First-principles data

compound  symmetry  functional  net spin moment μS calculated with spin-orbit coupling, not counting the Tm 4f electrons [μB per formula unit]
Tm2YbS4  Pnma, No. 62  DFT (r2SCAN)  0.02